Q: What does EV93 give for NbO4Ti [I-4m2]?
A: The magnetic moment per atom is 0.13 μB/atom.

Task: estimate the N12 result for manganese tetraboride (MnB4) [Immm].
Answer: magnetic moment per atom 0.10 μB/atom

Task: estimate the LDA result for AlFe4Hf [F-43m] (collinear uudd ordering).
Answer: magnetic moment per atom 0.00 μB/atom

Task: estimate the v2-sregTM result for CuIrMnZn [F-43m] (remark: not the ground state).
Answer: magnetic moment per atom 0.97 μB/atom

Task: estimate the GGA-PBEsol result for Mn2STe [Pmc21] (on the lattice of Mg2STe).
Answer: magnetic moment per atom 2.49 μB/atom

Q: What does PBEsol+SOC give for Fe4GaInN2 [P-6m2]?
A: The magnetic moment per atom is 0.40 μB/atom.

Q: What does GGA-PBEsol give for Cr2GaN [R3m] (magnetic moments reversed on every other (11-20) plane)?
A: The magnetic moment per atom is 0.00 μB/atom.

Q: What does LDA give for SnVMoS6 [P3m1]?
A: The magnetic moment per atom is 0.10 μB/atom.